Simulation summary

When Ba2SiAs4 (I-42d) (temperature: 300) is calculated with derived from AMSET without the carriers' screening of phonons (r2SCAN's bands fitted to HSE06's, with spin-orbit coupling), and from the phonons' Boltzmann equation (r2SCAN), the peak figure of merit with electrons at 300 K for the calculated lattice is 0.23. We ran derived from AMSET without the carriers' screening of phonons (r2SCAN's bands fitted to HSE06's, with spin-orbit coupling), and from the phonons' Boltzmann equation (r2SCAN+rVV10) on AlHg2CuTe4 (Pmn2_1) and found that its peak figure of merit with electrons at 300 K for the calculated lattice is 0.09. We ran derived from AMSET without the carriers' screening of phonons (r2SCAN's bands fitted to HSE06's, with spin-orbit coupling), and from the phonons' Boltzmann equation (r2SCAN) on BaSnGeSbAs (R3m) and found that its peak figure of merit with electrons at 300 K for the calculated lattice is 0.20. We ran derived from AMSET without the carriers' screening of phonons (r2SCAN's bands fitted to HSE06's, with spin-orbit coupling), and from the phonons' Boltzmann equation (r2SCAN) on InKSb3P (Pnma) (temperature: 300) and found that its peak figure of merit with electrons at 300 K for the calculated lattice is 0.26.